First-principles data

compound	symmetry	system	theory	remark	result
CdHgZn2S4	P3m1	-	PBEsol	without LO-TO splitting	top zone-centre optical mode 334 cm-1
MgHfN2	Pnma	-	PBEsol	-	lowest zone-center optical phonon frequency (negative if imaginary) 80.07 cm-1; isotropic average of the lattice thermal conductivity tensor at 300 K 23.37 W/m-K; average lattice thermal conductivity of the isotopically pure crystal at 300 K 23.75 W/m-K
Ca2Cd3ZnO6	C2	-	PBEsol	-	electron band mass 0.33 m_e
TmBi2O4Br	P4/mmm	-0.75% biaxial strain in the (001) plane	PBEsol+U	doubtful: the run may have ended in a false, metastable or unconverged electronic or spin state	net magnetic moment μ 0.25 μ_B/atom
fluorite-type PtSn2	Fm-3m	-2.4% biaxial strain in the (110) plane	r2SCAN	-	D(E) averaged from about 0.2 eV below to about 0.2 eV above EF 0.314 states/eV per atom; mean magnitude of the group velocity on the Fermi surface 8.942 10⁵ m/s; strain energy Es 9.330 meV/atom; ⟨σ∥⟩ (tension positive) -2.886 GPa
CsAsH2	Cm	-	r2SCAN	-	lowest zone-center optical phonon frequency (negative if imaginary) -104.2 cm-1
TiNbMoCo	F-43m	-	BEEF-vdW	-	lowest zone-center optical phonon frequency (negative if imaginary) 197.9 cm-1
LaRh2In2B	P4/mmm	on the lattice of LaCo2In2B	PBEsol	-	D(E) averaged from about 0.2 eV below to about 0.2 eV above EF 0.745 states/eV per atom
BaSrZn2Si2	P-3m1	-	HSE12	-	bulk modulus 50 GPa
MgHg2ZnTe4	P-4m2	-	PBEsol	-	lowest zone-center optical phonon frequency (negative if imaginary) 23.36 cm-1
Mg4NbPN6	Cm	on the lattice of Mg4AsPN6	r2SCAN	-	ε(0) 9.4
Ta3NbV4Al4	Pmm2	-	r2SCAN+SOC	-	mean atomic volume 15.4 Å3/atom
HfVBr6	P-31m	-	HSE06+D3(BJ)	-	mean atomic volume 28.9 Å3/atom
NaICl6	R-3	-	r2SCAN0+SOC	-	calculated Eg 3.79 eV
Hf2SnPtS8	C2/m	-	r2SCAN	-	ΔEf -1.09 eV atom⁻¹
Cs2TlIrCl6	Fm-3m	-	PBEsol	-	mean atomic volume 29.5 Å3/atom